First-principles data

the gas-phase ligand exchange RhCl3 + SiH3N(CH3)2 → Rh(N(CH3)2)Cl2 + SiH3Cl by PBE0-D3(BJ)//ωB97X-D3(BJ) (remark: not checked against measurements; the saddle lies below the separated products; a ground state's spin is unsure; part of the path wasn't followed, so the barrier may be higher) → 298 K enthalpy of the transition structure on the singlet PES relative to infinitely separated reactants -118.5 kJ/mol
the gas-phase protolysis SiCl(NH2)3 + NH3 → Si(NH2)4 + HCl by PW6B95-D3(BJ)//ωB97X-D3(BJ) (remark: the same calculation in ωB97M-V missed its lab check on activation energies) → singlet TS enthalpy at 298 K with respect to the isolated reactants (step 2 of 2) 3.9 kJ/mol
the gas-phase protolysis PtF6 + CH3CH(CH3)OH → Pt(CH3CH(CH3)O)F5 + HF by PW6B95-D3(BJ)//ωB97X-D3(BJ) (remark: the same calculation in ωB97M-V missed its lab check on activation energies; DFT didn't confirm the whole path; strong spin-orbit coupling is left out) → enthalpy of the transition state at 298 K relative to the separated reactants for step 2 of 2 on the triplet pathway -49.7 kJ/mol
gas-phase ligand exchange between InCl3 and BBr3 to form InBrCl2 and BBr2Cl by PW6B95-D3(BJ)//ωB97X-D3(BJ) (remark: not checked against measurements) → singlet TS enthalpy at 298 K with respect to the isolated reactants (step 2 of 2) -36.2 kJ/mol